DFT results

## monolayer PtSe2 on a polar monolayer of α-In2Se3-type In2Te3, 2×2 on √3×√3 cells, rotated by 30°, the polar layer strained to fit, the polar layer's dipole towards PtSe2, which lies on its fourfold side
optB86b-vdW results
remark: not checked against measurements
conduction band offset of PtSe<sub>2</sub> relative to the polar layer: -0.356 eV
PtSe<sub>2</sub> CBM referenced to the vacuum level on the polar-layer side: -5.158 eV